At the the Bethe-Salpeter equation for an X-ray absorption spectrum (on r2SCAN's bands) level, lithium tetrahydroborate (LiBH₄) [P4₂/mnm, No. 136] shows a cross-section at the first peak of the Li K edge by the Bethe-Salpeter equation of 12.1 Mb.